First-principles data

## InGaSe2 in P3m1, -0.75% biaxial strain in the (0001) plane
r2SCAN+D3(BJ) results
m_h* (harmonic average over directions): 0.335 m0
E(ε) − E(0): 1.046 meV/atom
average in-plane normal stress (+ tensile, − compressive): -0.791 GPa

## W3MoSe8 in Pmm2, +0.8% uniaxial strain along [100]
GFN1-xTB (tight binding) results
m_h* (harmonic average over directions): 0.736 m0
E(ε) − E(0): 0.599 meV/atom
applied uniaxial stress (σ > 0 for tension): 1.247 GPa

## ScGaAl2N4 in Pm, +5.4% shear strain between [001] and [010]
DFT (PBE) results
remark: doubtful
m_h* (harmonic average over directions): 2.551 m0

## theta-aluminum(III) oxide in C2/m, +3% uniaxial strain along [010]
DFT (PBEsol) results
m_h* (harmonic average over directions): 5.233 m0

## orthorhombic perovskite lanthanum gallium oxide
DFT (PBE) results
remark: doubtful
m_h* (harmonic average over directions): 2.323 m0

## Ti2Si3C5 in P3m1, +1.6% uniaxial strain along [1-100]
DFT-LDA results
remark: doubtful
m_h* (harmonic average over directions): 0.709 m0

## InGa3O6 in Cm, -3% biaxial strain in the (010) plane, other dimensions held
r2SCAN meta-GGA results
remark: doubtful
m_h* (harmonic average over directions): 1.333 m0

## WMoS3Se in Cm, -1.5% biaxial strain in the (100) plane
DFT-LDA results
m_h* (harmonic average over directions): 0.799 m0

## W2Se3S, two-dimensional crystal
DFT (PBE) results
m_h* (harmonic average over directions): 0.436 m0

## In3Ga2AlAs6 in P3m1
r2SCAN meta-GGA results
m_h* (harmonic average over directions): 0.107 m0
G_H: 34.67 GPa
Young's modulus (Voigt–Reuss–Hill average): 88.06 GPa
elastic modulus C11: 112.7 GPa
elastic modulus C12: 42.80 GPa

## CsKMgTe2 in P-4m2
DFT (PBEsol) results
remark: doubtful
m_h* (harmonic average over directions): 1.182 m0

## KHF2 (potassium acid fluoride) in I4/mcm, +0.75% uniaxial strain along [100]
DFT-LDA results
remark: doubtful
m_h* (harmonic average over directions): 4.460 m0

## Ge2SiN4 in R3m
r2SCAN meta-GGA results
m_h* (harmonic average over directions): 0.693 m0

## NaTcO4 (sodium technetate(VII)) in I4_1/a, at 3 GPa
DFT (PBE) results
remark: doubtful
m_h* (harmonic average over directions): 3.018 m0

## PbCaHf2O6 in P4/mmm
r2SCAN meta-GGA results
remark: doubtful
m_h* (harmonic average over directions): 1.879 m0

## CSi3O8 in P3m1
RPBE results
m_h* (harmonic average over directions): 1.335 m0